Calculated properties

HOAc-aided hydrolytic cleavage of Si-O in SiF₃-OSi(OH)₃ in water, SiF₃-OSi(OH)₃ being a cluster model of SiO₂, 1 M etchant, 3 more waters treated explicitly, associative channel, distinct from the lowest-lying path found by r2SCAN-D4/SMD//B3LYP-D4 (remark: this method missed its lab check) -> free energy of activation ΔG_act (25 °C, max. rise from reactants or any prior minimum) 27.6 kJ/mol
hydroxylated monoclinic HfO₂ (001) facet with 7.6 μ-OH groups per nm², O atom (bonded to Ru; one of 3 alike) of intact adsorbed RuO4, adsorbed at an areal density of 0.95/nm² by r2SCAN+rVV10 -> bond length d(O-Ru) 1.68 Å, vertical distance above the highest heavy atom of the adsorbate-free surface 3.7 Å
uncovered (111) face of rhodium, band of the umbrella of CH3 bonded to N (2 modes per cell) at the reacting site before the step NMe2* + H* → HNMe2 (earlier: HNMe2 dissociates at a bond to H), cell covering 1.0 square nanometres by r2SCAN+rVV10 (remark: such values missed their lab check in r2SCAN+rVV10) -> minimum harmonic wavenumber among the band's modes 1411 cm-1, maximum harmonic wavenumber among the band's modes 1437 cm-1
amorphous indium gallium oxide with an atomic In:Ga ratio of 1:5, O atom (bonded to 3 Ga at 1.81 to 2.13 Å), pristine, quenched model 5 by LAK on r2SCAN geometries (remark: such values missed their lab check; a learned potential made the glass) -> ¹⁷O C_Q 2.47 MHz
gas-phase dissociative electron attachment e⁻ + Te(NH2)(NEt2) → Te(NH2)⁻ + NEt2 by B2GP-PLYP-D3(BJ)//ωB97X-D3(BJ) (remark: not checked against measurements) -> thermochemical onset at 0 K 0.33 eV
silicon (100) surface in the 2×1 reconstruction with one fluorine atom bonded to each dimer atom, F atom (in C4F5; bonded to C; F-C 1.31 Å; one of 4 alike) of reacted hexafluorobutadiene (split into C4F5 (on Si) and F (on Si)), adsorbed at an areal density of 0.85/nm² by r2SCAN ΔSCF on r2SCAN+rVV10 geometries (remark: its lab check passed, but had no case like this; other products may be lower) -> F 1s binding energy (referenced to the vacuum level of the adsorbate-free surface, calibrated to one measured line) 693.92 eV
amorphous In-Ga-Zn oxide (In:Ga:Zn = 10:1:1), hydroxyl's O at interstitial H (charge +1) by LAK ΔSCF on r2SCAN geometries (remark: a learned potential made the glass; without the cell's charged background, about 0.2 eV higher per unit of positive charge; some sites aren't minima in HSE06; some sites include a lasting rearrangement of the glass) -> mean O 1s core-level binding-energy shift over 28 sites (relative to the O mean in the defect-free film) 1.69 eV, ΔBE(O 1s) relative to the O mean in the defect-free film (min of 28 sites) 0.88 eV, ΔBE(O 1s) relative to the O mean in the defect-free film (max of 28 sites) 2.48 eV, O 1s core-level shift (CLS) averaged over the 6 sites with 2 In as bonded neighbours and referenced to the mean O binding energy in the defect-free film 1.61 eV, O 1s core-level binding energy shift relative to the O average in the defect-free film, averaged over the 7 sites bonded to 2 In and 1 Zn 1.74 eV, O 1s core-level shift (CLS) averaged over the 13 sites with 3 In as bonded neighbours and referenced to the mean O binding energy in the defect-free film 1.75 eV
bare (0001) β-Si₃N₄, C atom (bonded to O and Co, and to N of the surface; one of 2 alike) of intact adsorbed dicobalt hexacarbonyl tert-butylacetylene, adsorbed at an areal density of 0.67/nm² by r2SCAN ΔSCF on r2SCAN+rVV10 geometries (remark: not checked against measurements; the surface is metastable, as it has a lower form; partly dissociated, with a bond stretched by over 18%; at best metastable, as a reacted form is lower; a bond of the surface opens; less sure, as electrons probably drifted into a level that the hole pulls down) -> core-level C 1s binding-energy shift (relative to C bonded to O and Co in gaseous CCTBA, a mean over 6 such atoms) -1.10 eV, final-state (screening) part of the C 1s shift (relative to C bonded to O and Co in gaseous CCTBA, a mean over 6 such atoms) -1.92 eV
reaction MoH2Cp2* → MoHCp2* + H* on Si-terminated tetragonal MoSi2(112) precovered with 6.1 Cl per nm², 1.65 nm² of surface per periodic cell by harmonic transition-state theory on optB88-vdW//rev-vdW-DF2 (remark: the same calculation in rev-vdW-DF2 missed its lab check on clean surfaces' barriers; the surface itself rearranges; the layer rearranges into a higher form than its reference, and a lower one may exist; the search may have missed a lower arrangement of the layer; may include a further rebuilding of the surface; getting through the layer probably has a higher barrier; may be too fast, as any rise to the separated fragments isn't counted) -> log10 of the unblocked reaction probability per gas-surface encounter at 300 °C (no blocking by the layer) -0.6
monoclinic zirconium(IV) oxide, Ag_Zr, charge -2, spin 1/2, about C1 symmetry, nucleus: Zr with 7 O at 1.97 to 2.28 Å, 3.84 Å from the atom with the most spin by r2SCAN on HSE06 geometries (remark: not checked against measurements; the sign means little, as η is near 1) -> ⁹¹Zr nuclear quadrupole coupling constant (NQCC) 30.2 MHz
a-InGaZnO₄ model prepared by cooling at 3 K/ps, Ga atom (bonded to 4 O at 1.82 to 1.88 Å) (the lower in coupling of 2 such), pristine, quenched model 6 by LAK on r2SCAN geometries (remark: such values missed their lab check; a learned potential made the glass; the sign means little, as η is near 1) -> quadrupole interaction constant C_Q of the ⁷¹Ga nucleus 10.5 MHz
4H-carborundum (space group P6₃mc), Nᵢ-S_C pair, 4H polytype, charge +1, on the C site with 4 Si at 1.88 to 1.90 Å, atom: S with 4 Si at 2.14 to 2.19 Å and 1 N at 2.64 Å, part of the defect by PBEsol ΔSCF on r2SCAN geometries (remark: such values missed their lab check, which had only other elements) -> ΔE_B(S 2p) relative to S_C (q = +2) -0.60 eV
adsorbed Al(CH₃CH(CH₂)CH₃)F on RuAl(110) with mixed Al/Ru termination by optB88-vdW//rev-vdW-DF2 (remark: the same calculation in rev-vdW-DF2 missed its lab check) -> ΔE_form (ref. Al(s), CH₄(g), HF(g), H₂(g)) -0.76 eV
zinc blende Si₀.₅Ge₀.₅ (space group F4̄3m), Oᵢ-V_Si pair, ordered alloy, total magnetic moment 1 μB for q = -1 and 0 μB for q = -2 by DD-r2SCAN (remark: the same atoms are lower as another defect) -> (−/2−) CTL above the VBM 0.87 eV, (−/2−) CTL below the CBM 0.23 eV
gaseous MoH2F4, name: tetrafluorodihydridomolybdenum by binary-encounter-Bethe (BEB) theory on G0W0 levels//ωB97X-D3(BJ) (remark: not checked against measurements) -> electron-impact TICS at 15 eV 0.181 Å², electron-impact TICS at 20 eV 1.77 Å², electron-impact TICS at 30 eV 4.87 Å², electron-impact TICS at 50 eV 7.98 Å², electron-impact TICS at 70 eV 9.29 Å², electron-impact TICS at 100 eV 9.85 Å²
polar Pca2₁ phase of HfO₂ with 6.25 cat.% Ca and 12.5 cat.% Nb, zero stress, one Hf₂₆Nb₄Ca₂O₆₄ special quasirandom structure (SQS) by r²SCAN (remark: not checked against measurements) -> lattice constant a 5.254 Å, b-axis lattice parameter 5.027 Å, cell length c 5.078 Å
the gas-phase ligand exchange SiHCl3 + Si(CH3)3(N(CH3)2) → SiCl3N(CH3)2 + SiH(CH3)3 by ωB97M-V//ωB97X-D3(BJ) -> Eckart-barrier tunneling enhancement factor at the highest saddle point at 100 °C 1, Eckart-barrier tunneling enhancement factor at the highest saddle point at 200 °C 1, Eckart-barrier tunneling enhancement factor at the highest saddle point at 300 °C 1, Eckart-barrier tunneling enhancement factor at the highest saddle point at 400 °C 1
amorphous GeO2, one He atom, at one cell's lowest site, centred 3.21 Å from the nearest atom of the undisturbed glass, closest contact He to O 3.21 Å by PBE0-D3(BJ) on r2SCAN+rVV10 geometries (remark: not checked against measurements; a learned potential made the glass) -> insertion energy (from the gas phase, negative when bound) -0.04 eV
amorphous Ga-Zn oxide (Ga:Zn = 2:1), O atom (neighbours Ga at 1.89 Å (which has 5 O), Ga at 1.90 Å (4 O), Zn at 2.02 Å (4 O), Zn at 2.09 Å (4 O); 3.89 Å from the defect) at an O vacancy (charge +2; the missing O was bonded to 2 Ga and 2 Zn; nearest metals Ga at 2.1 Å, Ga at 2.3 Å, Zn at 2.4 Å, Zn at 2.7 Å and Ga at 3.6 Å) by HSE06 ΔSCF on r2SCAN geometries (remark: not checked against measurements; a learned potential made the glass; without the cell's charged background, about 0.2 eV higher per unit of positive charge) -> O 1s core-level binding energy shift relative to the O average in the defect-free film 0.12 eV
ZB indium monoarsenide, H_As, neutral charge state, relaxed off-site H, interstitial-vacancy-like configuration by HSE (remark: from a small supercell, whose images affect the defect strongly) -> H–In distance for the 2 nearest In atoms among the neighbors of H and of its initial site 2.04 Å, H–In stretching force constant for the 2 nearest In atoms among the neighbors of H and of its initial site 0.5 eV/Å², H···In contact distance for the 3rd to 4th closest of the In atoms adjacent to H or to its site before relaxation 3.37 Å, stretching constant k(H–In) for the 3rd–4th nearest In among atoms neighboring H or its starting site 0.0 eV/Å²
unpassivated a-Al₂O₃, one impact of a neutral 25 eV Ar atom, incidence: normal, impact parameters: 0.83 Å (O, 1.5 Å deep) and 1.21 Å (Al, 1.9 Å deep), slab temperature: 0 K, depth origin: topmost host atom, positive downward by r2SCAN molecular dynamics (remark: one trajectory, not a mean; a learned potential made the glass) -> kinetic energy (KE) of the bombarding particle after 48.3 fs 1.29 eV, kinetic energy (KE) of the bombarding particle after 86.6 fs 0.82 eV, kinetic energy (KE) of the bombarding particle after 136.4 fs 2.00 eV, kinetic energy (KE) of the bombarding particle after 154.8 fs 2.56 eV, kinetic energy (KE) of the bombarding particle after 173.2 fs 2.82 eV, kinetic energy (KE) of the bombarding particle after 206.9 fs 2.86 eV
rearranged form of bare β-Ga2O3(010), then modified (O replaced by 2 Cl: 0.7 per nm²), recoil ejection of GaCl from the surface, kick along the outward normal to the group GaCl as a whole with ligands that it shared with its neighbours, which has 3 Ga-O and 1 Cl-Ga bonds to the surface and whose Ga lies 0.93 Å below the highest atom, 1.37 nm² cell at 0 K by r2SCAN molecular dynamics (remark: not checked against measurements; may be off, as the trajectory didn't conserve energy well; a weaker kick sends it skimming sideways, and might free it in the end; the threshold for a recoil of one of its atoms alone could be quite different) -> threshold recoil energy for ejection of Ga as GaClO 10.0 eV
gaseous Mo(N(CH3)2)F4 by ωB97M-V//ωB97X-D3(BJ) -> 2S+1 (ground state) 2
the transition state of the gas-phase abstraction Cu(dmap)2 + CH3 → Cu(CH3N(CH3)CH2C(CH3)O)(dmap) + CH4, singlet path; dmap: 1-dimethylamino-2-propoxide by ωB97X-D3(BJ) (remark: spin-contaminated) -> distance between the C and H atoms of the bond being broken 1.24 Å, Mayer bond order (MBO) of the C–H bond being broken 0.60, incipient C–H bond distance 1.54 Å, C–H Mayer bond order (forming bond) 0.41